At the HSE06-D3(BJ)//r2SCAN+rVV10 level, the reaction SiHCl3(g) → SiCl3* + H* (dissociative adsorption) at the two atoms of one dimer (bare Si and bare Si) on otherwise H-terminated Si(001)-(2×1) (A = 2.36 nm² per surface cell) (remark: r2SCAN+rVV10 missed its lab check on barriers) shows an activation barrier (from the adsorbed state) of 0.29 eV, a transition-state energy (relative to the separated reactants) of -0.23 eV, a reverse barrier of 2.52 eV and an overall barrier (largest rise from any state to a later one) of 0.29 eV.
At the rev-vdW-DF2//r2SCAN+rVV10 level, the reaction O-H* + Si2Cl6 → O-Si(SiCl3)Cl2* + HCl on amorphous SiO2 with 4.1 OH/nm² (A = 1.45 nm² per cell) (remark: r2SCAN+rVV10 missed its lab check on barriers; one patch of a glass that a learned potential made; the saddle may be that of another motion; the slab has a lower form) shows an activation barrier (from the adsorbed state) of 0.81 eV and a transition-state energy (relative to the separated reactants) of 0.12 eV.
According to r2SCAN+rVV10, the etch step F(g) → F (on the site's own Ge), with the surface's Ge-F parted (the first reaction of F• near the Ge-Si back bond of (*Si)GeF3; once the site has reacted with 2 F2) on 2×1-reconstructed Si0.5Ge0.5(100) surface, one F per dimer atom (site with one Ge atom initially bonded to three F (1.70, 1.74, 1.75 Å) and one Si (2.38 Å), 1.22 nm² surface cell) (remark: this method missed its lab check on barriers; another bond may react more easily; no saddle was found; one random arrangement of the alloy; semilocal DFT tends to lower or remove radicals' barriers) has an activation barrier (from the start of the path) of 0.00 eV.